Computed values

| Crystal | Symmetry | Case | Theory | Result |
|---|---|---|---|---|
| hexagonal Hf<sub>5</sub>Al<sub>3</sub>N | P6<sub>3</sub>/mcm | neutral vacancy on the Hf sublattice, site 4d at 1/3 2/3 0, Hf-rich | r²SCAN | unrelaxed formation energy E<sub>f</sub> 2.99 eV |
| Mg2Rh5ZnB2 | P4/mbm | neutral Zn vacancy, Zn-rich | r²SCAN | unrelaxed formation energy E<sub>f</sub> 2.67 eV; change in total magnetization 0.0 μ_B |
| orthorhombic La<sub>3</sub>Pd<sub>4</sub>Zn<sub>4</sub> | Immm | neutral vacancy on the Zn sublattice, Zn-rich | r²SCAN | unrelaxed formation energy E<sub>f</sub> 1.35 eV; change in total magnetization 0.0 μ_B |
| monoclinic In<sub>7</sub>GaO<sub>12</sub> | C2/c | neutral vacancy on the Ga sublattice, Ga-rich | r²SCAN | unrelaxed formation energy E<sub>f</sub> 11.42 eV; change in total magnetization 1 μ_B |
| hexagonal Ba<sub>3</sub>YIr<sub>2</sub>O<sub>9</sub> | P6<sub>3</sub>/mmc | neutral vacancy on the Y sublattice, Y-rich | r²SCAN | unrelaxed formation energy E<sub>f</sub> 10.79 eV; change in total magnetization 0.9 μ_B |
| LaNiSi | I41md | neutral Ni vacancy, Ni-rich | r²SCAN | unrelaxed formation energy E<sub>f</sub> 1.46 eV; change in total magnetization 0.0 μ_B |
| tetragonal Cr<sub>3</sub>PdN | P-4m2 | neutral vacancy on the Cr sublattice, site 2g at 0 0.5 0.47, Cr-rich | r²SCAN | unrelaxed formation energy E<sub>f</sub> 2.04 eV; change in total magnetization 2.6 μ_B |
| monoclinic Na<sub>2</sub>Th(PO<sub>4</sub>)<sub>2</sub> | C2/c | neutral vacancy on the P sublattice, site 8f at 0.18 0.31 0.15, P-rich | r²SCAN | unrelaxed formation energy E<sub>f</sub> 16.47 eV; change in total magnetization 1 μ_B |
| tetragonal SrNi<sub>2</sub>P<sub>2</sub> | I4/mmm | neutral vacancy on the Ni sublattice, Ni-rich | r²SCAN | unrelaxed formation energy E<sub>f</sub> 1.45 eV; change in total magnetization 0.0 μ_B |
| orthorhombic SnS | Cmcm | neutral vacancy on the Sn sublattice, Sn-rich | r2SCAN+rVV10 | unrelaxed formation energy E<sub>f</sub> 2.61 eV; change in total magnetization 0.0 μ_B |
| monoclinic Cu<sub>3</sub>GeO<sub>2</sub>(PO<sub>4</sub>)<sub>2</sub> | P2<sub>1</sub>/m | neutral vacancy on the Cu sublattice, site 2a at 0 0 0, Cu-rich | r²SCAN | unrelaxed formation energy E<sub>f</sub> 5.06 eV |
| B2 IrAl | Pm-3m | neutral vacancy on the Al sublattice, Al-rich | r²SCAN | unrelaxed formation energy E<sub>f</sub> 1.68 eV; change in total magnetization 0.0 μ_B |